Computed values

1. BeZn3S4 (space group No. 160): r²SCAN mean atomic volume 18 Å^3/atom
2. NaLiPd6 (space group No. 12): r²SCAN near-Fermi-level density of states (DOS, window half-width ≈ 0.2 eV) 1.075 states/eV per atom
3. SnGe2S3 (space group No. 8): r²SCAN (remark: doubtful: the gap is so narrow that the bands may be inverted) directionally averaged hole effective mass (harmonic mean) 0.433 m_e
4. InGa3Se3S (space group No. 156), at 3 GPa: rev-vdW-DF2 directionally averaged hole effective mass (harmonic mean) 0.153 m_e
5. GeSi2O6 (space group No. 21): HSE calculated smallest direct gap 6.642 eV
6. CaLa2HfO6 (space group No. 14), on the lattice of SrLa2HfO6: DFT-LDA average nearest-neighbour interatomic distance 2.169 angstrom, average nearest-neighbor distance at the 6-coordinate Ca site 2.352 angstrom
7. SrGa2 (space group No. 191): SCAN mean atomic volume 26 Å^3/atom
8. Ge2VSbTe5 (space group No. 156): DFT-LDA near-Fermi-level density of states (DOS, window half-width ≈ 0.2 eV) 0.462 states/eV per atom, near-EF spin polarization 92.48 %, highest spin moment of any atom 2.024 μ_B
9. ScRh5 (space group No. 191): MACE-MPA-0 (machine-learned potential) K0 170 GPa
10. WMo3Te8 (space group No. 44), +1% uniaxial strain along [001], other dimensions held: optB88-vdW calculated smallest direct gap 0.945 eV
11. Ba2Al4AsP3 (space group No. 4), -1.5% uniaxial strain along [100]: HSE (remark: doubtful: it includes the strain energy of another functional's geometry) energy difference ΔE with respect to the unstrained lattice 0.121 meV per atom
12. IrCo2 (space group No. 164), +2.4% uniaxial strain along [0001], other dimensions held: GGA-PBEsol (remark: not the ground state) magnetic moment 1.2 μ_B/atom
13. In3Bi (space group Fm-3m): PET-OMat-S (machine-learned potential) ΔHf 0.0 eV/atom
14. Fe2SeS (space group No. 26): MACE-MPA-0 (machine-learned potential) lowest zone-centre optic mode frequency (negative when imaginary) 83.40 1/cm
15. InGaO3 II: GGA-PBEsol calculated smallest direct gap 1.743 eV [experiment: InGaO3 (β-Ga2O3 type, C2/m): band gap 3.3 eV (approximate)]
16. cubic perovskite CsCaF3 (space group Pm-3m): GGA-PBE static dielectric constant 9